Compound & Symmetry & Functional & Mean Bader charge (Tl) [e] & Mean Bader charge (Ba) [e] & Mean Bader charge (Y) [e] & Mean Bader charge (Cu) [e] & Mean Bader charge (O) [e] \\
\hline
TlBa2YCu2O7 & P4/mmm & r2SCAN+U & 1.37 & 1.56 & 2.24 & 1.09 & -1.27 \\